WReSe$_{4}$ [Pmmn], 2D sheet, 1L / r2SCAN+D3(BJ) / density of electronic states g(E) within roughly 0.2 eV on either side of the Fermi level 0.403 states/eV per atom